DFT results

r²SCAN predicts that La$_{2}$ZnIn$_{8}$ [P4/mmm] has an elastic constant C$_{11}$ of 80.4 GPa, an elastic constant C$_{12}$ of 34.7 GPa, an elastic constant C$_{13}$ of 42.4 GPa, an elastic constant C$_{33}$ of 84.0 GPa, an elastic constant C$_{44}$ of 21.4 GPa and an elastic constant C$_{66}$ of 27.5 GPa.
r²SCAN gives WFe$_{4}$Ir [F$\bar{4}$3m] an elastic constant C$_{11}$ of 332 GPa, an elastic constant C$_{12}$ of 179 GPa and an elastic constant C$_{44}$ of 136 GPa.
r2SCAN+U gives MgCoO3 [P-1] an elastic constant C$_{24}$ of -6.4 GPa, an elastic constant C$_{25}$ of -1.6 GPa, an elastic constant C$_{26}$ of 5.0 GPa, an elastic constant C$_{34}$ of -2.7 GPa, an elastic constant C$_{35}$ of -4.2 GPa and an elastic constant C$_{36}$ of 1.5 GPa.
r2SCAN+rVV10 predicts that Ba$_{3}$Mg$_{2}$As$_{4}$ [C2/m] has an elastic constant C$_{44}$ of 31.3 GPa, an elastic constant C$_{55}$ of 29.5 GPa, an elastic constant C$_{66}$ of 26.3 GPa, an elastic constant C$_{15}$ of 2.7 GPa, an elastic constant C$_{25}$ of -4.2 GPa and an elastic constant C$_{35}$ of 4.2 GPa.
r²SCAN predicts that Mg$_{2}$PtIrO$_{8}$ [Cmmm] has an elastic constant C$_{11}$ of 370 GPa, an elastic constant C$_{12}$ of 37.1 GPa, an elastic constant C$_{13}$ of 95.0 GPa, an elastic constant C$_{22}$ of 241 GPa, an elastic constant C$_{23}$ of 103 GPa and an elastic constant C$_{33}$ of 399 GPa.
r²SCAN predicts that Hf₃Zr₃AlBi₂ [P6̄2m, #189] has an elastic constant C$_{11}$ of 194 GPa, an elastic constant C$_{12}$ of 82.2 GPa, an elastic constant C$_{13}$ of 66.8 GPa, an elastic constant C$_{33}$ of 161 GPa and an elastic constant C$_{44}$ of 64.3 GPa.
r²SCAN gives CoRhIr$_{4}$ [Pmmn] an elastic constant C$_{44}$ of 144 GPa, an elastic constant C$_{55}$ of 232 GPa and an elastic constant C$_{66}$ of 233 GPa.
r2SCAN+rVV10 gives GaAlTe$_{3}$ [Cc] an elastic constant C$_{46}$ of -6.7 GPa.
r²SCAN predicts that AgAu5Al2 [Immm] has an elastic constant C$_{11}$ of 114 GPa, an elastic constant C$_{12}$ of 118 GPa, an elastic constant C$_{13}$ of 94.4 GPa, an elastic constant C$_{22}$ of 190 GPa, an elastic constant C$_{23}$ of 142 GPa and an elastic constant C$_{33}$ of 167 GPa.
r²SCAN predicts that Li4Ge3SiO10 [P1] has an elastic constant C$_{45}$ of 0.7 GPa, an elastic constant C$_{46}$ of 0.3 GPa and an elastic constant C$_{56}$ of -0.1 GPa.
r²SCAN predicts that Tl$_{3}$B$_{3}$S$_{10}$ [P$\bar{1}$] has an elastic constant C$_{11}$ of 36.5 GPa, an elastic constant C$_{12}$ of 12.7 GPa, an elastic constant C$_{13}$ of 13.7 GPa, an elastic constant C$_{22}$ of 31.5 GPa, an elastic constant C$_{23}$ of 26.7 GPa and an elastic constant C$_{33}$ of 46.3 GPa.
r²SCAN gives ordered Mg$_{0.25}$Zn$_{0.75}$Al$_{3}$ [P4/mmm] an elastic constant C$_{11}$ of 119 GPa, an elastic constant C$_{12}$ of 70.4 GPa, an elastic constant C$_{13}$ of 66.0 GPa, an elastic constant C$_{33}$ of 124 GPa, an elastic constant C$_{44}$ of 36.6 GPa and an elastic constant C$_{66}$ of 38.6 GPa.
r2SCAN+rVV10 predicts that C$_{2}$H$_{13}$B$_{11}$KNO [C2/m] has an elastic constant C$_{11}$ of 24.4 GPa, an elastic constant C$_{12}$ of 8.3 GPa, an elastic constant C$_{13}$ of 18.6 GPa, an elastic constant C$_{22}$ of 26.2 GPa, an elastic constant C$_{23}$ of 2.9 GPa and an elastic constant C$_{33}$ of 41.4 GPa.
r²SCAN predicts that Y$_{3}$Mg$_{3}$CuAgZn [P$\bar{6}$] has an elastic constant C$_{11}$ of 89.7 GPa, an elastic constant C$_{12}$ of 39.6 GPa, an elastic constant C$_{13}$ of 53.9 GPa, an elastic constant C$_{33}$ of 78.0 GPa and an elastic constant C$_{44}$ of 43.2 GPa.
r²SCAN gives Y$_{2}$RhSi$_{3}$ [Fmmm] an elastic constant C$_{44}$ of 87.4 GPa, an elastic constant C$_{55}$ of 55.8 GPa and an elastic constant C$_{66}$ of 53.7 GPa.
r²SCAN gives Ba$_{6}$SrMg$_{5}$ [Immm] an elastic constant C$_{11}$ of 31.8 GPa, an elastic constant C$_{12}$ of 11.6 GPa, an elastic constant C$_{13}$ of 2.2 GPa, an elastic constant C$_{22}$ of 18.5 GPa, an elastic constant C$_{23}$ of 13.3 GPa and an elastic constant C$_{33}$ of 28.8 GPa.
r2SCAN+rVV10 predicts that MnAs2Te4 [C2/m] has an elastic constant C$_{46}$ of 3.1 GPa.
r²SCAN predicts that ordered Ta$_{0.75}$Nb$_{0.25}$C [Cmmm] has an elastic constant C$_{44}$ of 190 GPa, an elastic constant C$_{55}$ of 300 GPa and an elastic constant C$_{66}$ of 190 GPa.
r2SCAN+rVV10 predicts that Mg2CdSe3 [Cc] has an elastic constant C$_{44}$ of 13.9 GPa, an elastic constant C$_{55}$ of 14.0 GPa, an elastic constant C$_{66}$ of 19.0 GPa, an elastic constant C$_{15}$ of 7.0 GPa, an elastic constant C$_{25}$ of -7.1 GPa and an elastic constant C$_{35}$ of 0.0 GPa.
r²SCAN predicts that Ca2MgIrO6 [P21/c] has an elastic constant C$_{11}$ of 237 GPa, an elastic constant C$_{12}$ of 109 GPa, an elastic constant C$_{13}$ of 93.6 GPa, an elastic constant C$_{22}$ of 239 GPa, an elastic constant C$_{23}$ of 92.6 GPa and an elastic constant C$_{33}$ of 261 GPa.
r²SCAN predicts that Ni$_{3}$AuSn$_{6}$ [R$\bar{3}$m] has an elastic constant C$_{11}$ of 152 GPa, an elastic constant C$_{12}$ of 73.0 GPa, an elastic constant C$_{13}$ of 63.3 GPa, an elastic constant C$_{33}$ of 164 GPa, an elastic constant C$_{44}$ of 42.3 GPa and an elastic constant C$_{14}$ of 8.8 GPa.
r2SCAN+U gives Y5Mo2O12 [Pmn21] an elastic constant C$_{11}$ of 286 GPa, an elastic constant C$_{12}$ of 128 GPa, an elastic constant C$_{13}$ of 91.3 GPa, an elastic constant C$_{22}$ of 277 GPa, an elastic constant C$_{23}$ of 110 GPa and an elastic constant C$_{33}$ of 238 GPa.
r2SCAN+U predicts that Co2Te3O8 [C2/c] has an elastic constant C$_{46}$ of 0.8 GPa.
r2SCAN+U gives NiRhTeO$_{6}$ [P4$_{2}$nm] an elastic constant C$_{11}$ of 268 GPa, an elastic constant C$_{12}$ of 189 GPa, an elastic constant C$_{13}$ of 146 GPa, an elastic constant C$_{33}$ of 439 GPa, an elastic constant C$_{44}$ of 92.0 GPa and an elastic constant C$_{66}$ of 197 GPa.
r²SCAN predicts that Ag$_{2}$V$_{3}$TeS$_{6}$ [Pm] has an elastic constant C$_{46}$ of 0.1 GPa.
r2SCAN+rVV10 gives Sn6Te3Se2S [C2/m] an elastic constant C$_{44}$ of 50.0 GPa, an elastic constant C$_{55}$ of 50.2 GPa, an elastic constant C$_{66}$ of 33.3 GPa, an elastic constant C$_{15}$ of -21.7 GPa, an elastic constant C$_{25}$ of 21.9 GPa and an elastic constant C$_{35}$ of -0.1 GPa.
r2SCAN+rVV10 gives Cs$_{2}$Pb$_{3}$Br$_{8}$ [C2/m] (remark: elastically unstable) an elastic constant C$_{46}$ of 0.0 GPa.
r²SCAN predicts that Zr$_{4}$FeAl [P4/mcc] has an elastic constant C$_{11}$ of 155 GPa, an elastic constant C$_{12}$ of 89.0 GPa, an elastic constant C$_{13}$ of 73.1 GPa, an elastic constant C$_{33}$ of 169 GPa, an elastic constant C$_{44}$ of 46.3 GPa and an elastic constant C$_{66}$ of 29.9 GPa.
r²SCAN gives VNi$_{9}$Al$_{2}$ [P4/mmm] an elastic constant C$_{11}$ of 303 GPa, an elastic constant C$_{12}$ of 171 GPa, an elastic constant C$_{13}$ of 173 GPa, an elastic constant C$_{33}$ of 299 GPa, an elastic constant C$_{44}$ of 153 GPa and an elastic constant C$_{66}$ of 149 GPa.
r²SCAN predicts that IrSn2 [Fm-3m] has an elastic constant C$_{11}$ of 185 GPa, an elastic constant C$_{12}$ of 102 GPa and an elastic constant C$_{44}$ of 30.2 GPa.
r²SCAN gives ZrSiSb [P4/nmm] an elastic constant C$_{11}$ of 202 GPa, an elastic constant C$_{12}$ of 60.2 GPa, an elastic constant C$_{13}$ of 66.0 GPa, an elastic constant C$_{33}$ of 223 GPa, an elastic constant C$_{44}$ of 94.9 GPa and an elastic constant C$_{66}$ of 111 GPa.
r2SCAN+rVV10 gives C$_{8}$H$_{7}$NO$_{6}$ [P2$_{1}$/m] an elastic constant C$_{44}$ of 2.2 GPa, an elastic constant C$_{55}$ of 31.8 GPa, an elastic constant C$_{66}$ of 2.2 GPa, an elastic constant C$_{15}$ of -11.7 GPa, an elastic constant C$_{25}$ of 1.4 GPa and an elastic constant C$_{35}$ of 4.0 GPa.